We ran ωB97X-D3(BJ) on IrH₂F₄ + H₂ → IrH₃F₃ + HF (gas-phase protonolysis) (remark: a species has a lower, rearranged form) and found that its first reactant's reacting Ir–F bond length is 1.89 Å, its BO_Mayer(Ir–F) of the reacting bond in reactant 1 is 0.82 and its first reactant's Hirshfeld charge on iridium is 0.66 e.